Computed values

| Formula | Space group | System | Functional | Remark | Result |
|---|---|---|---|---|---|
| cubic ordered LiIn₀.₅Al₀.₅ | Fm3̄m | on the lattice of Li2AgAl | DFT (PBE) | doubtful | mean density of states in a window of roughly ±0.2 eV centred on EF 0.277 states/eV per atom; mean Fermi speed 11.15 10⁵ m/s |
| orthorhombic Fe₄Co | Fmmm | -1% uniaxial strain along [010] | DFT (PBE) | - | mean density of states in a window of roughly ±0.2 eV centred on EF 0.820 states/eV per atom; spin polarization ratio near the Fermi energy 2.20 %; maximum site-projected spin moment 2.483 μB; E(ε) − E(0) 0.860 meV/atom; uniaxial stress (+ tensile, − compressive) -2.286 GPa |